Simulation summary

monoclinic Fe$_{6}$O$_{5}$Cl$_{8}$ [Cm] by r2SCAN+U → volume 22 Å³ per atom
Co2O2(SO4)·3H2O [P-1] by r2SCAN+rVV10 → volume 9 Å³ per atom
tetragonal KYbMg$_{2}$O$_{4}$ [P4/mmm] by DFT (r2SCAN) → volume 13 Å³ per atom
triclinic Pb$_{3}$W$_{2}$Tc$_{2}$O$_{13}$ [P1] by DFT (r2SCAN) → volume 14 Å³ per atom
monoclinic V$_{2}$Ni$_{7}$Si [C2/m] by DFT (PBE) → volume 11 Å³ per atom
hexagonal Cu$_{3}$BS$_{3}$ [P6$_{3}$] by hybrid DFT (HSE06) → volume 16 Å³ per atom
tetragonal BeGa$_{2}$S$_{4}$ [I$\bar{4}$] by DFT (r2SCAN) → volume 19 Å³ per atom
orthorhombic TiFeGe [Pnma] by DFT (r2SCAN) → volume 14 Å³ per atom
tetragonal Ba$_{2}$Ni$_{2}$O$_{5}$ [I4$_{1}$/amd] by DFT (r2SCAN) → volume 15 Å³ per atom
orthorhombic Ag$_{2}$MgFe$_{2}$S$_{5}$ [Cmc2$_{1}$] by DFT (r2SCAN) → volume 21 Å³ per atom
rhombohedral TlOH [R$\bar{3}$m] by rev-vdW-DF2 → volume 18 Å³ per atom
tetragonal Hg$_{2}$SiO$_{4}$ [I4$_{1}$/a] by hybrid DFT (HSE06) → volume 18 Å³ per atom